| crystal | system | functional | ¹⁴N isotropic hyperfine coupling constant [MHz] | dipolar hyperfine coupling T of ¹⁴N (A∥ = A_iso + 2T) [MHz] | ¹⁴N quadrupole coupling constant e²qQ/h [MHz] | EFG asymmetry parameter η | N↑ − N↓ in the atom's Voronoi cell [electrons] | s contribution to the site's PAW-sphere spin magnetisation [electrons] |
|---|---|---|---|---|---|---|---|---|
| wurtzite AlN | defect pair of a substitutional S impurity at the N site and a substitutional Ca impurity at the Al site, charge +1, spin 1/2, about Cs symmetry, nucleus: N with 3 Al at 1.89 to 1.97 Å and 1 Ca at 2.18 Å, with the most spin | DFT-HSE06 | 24.8 | 35.4 | 4.82 | 0.08 | 0.741 | 0.018 |